Simulation summary

spinel nickel germanate, Be atom occupying a Ni lattice site, 1/8 substitution
functional: GW (G0W0 from r2SCAN)
computed widest DOS gap near the Fermi level E_F: 3.563 eV
computed highest occupied to lowest unoccupied eigenvalue gap: 3.563 eV